DFT results

When Re4CoNiSn6 [Immm] is calculated with optPBE-vdW, the calculated band-gap energy is 0.00 eV.

We ran HSE06 on Nb3Ta4 [R-3m] and found that its density of states within about 0.2 eV of the Fermi energy is 1.123 states/eV per atom.